DFT-r2SCAN predicts that Mg impurity at the Σ5 (310)[001] symmetric tilt grain boundary in face-centered cubic Rh (segregation site: most open Rh, boundary area per solute atom = 0.91 nm²) (remark: this method missed its lab check) has a segregation energy from substitutional solution in bulk rhodium (negative when the solute is bound) of -0.48 eV.
DFT-PBEsol gives Ni at the coincidence interface of Rh(111) with N-terminated TiN(111) (one solute atom per 1.00 nm², matched at 16:13 surface cells, rotated by 13.9°, TiN strained by -0.4% and -0.4%) (remark: not checked against measurements; an idealized interface, with no sites tried inside the TiN) a segregation energy at the most stable site, relative to a substitutional site in bulk Rh (negative = favorable segregation) of -0.41 eV.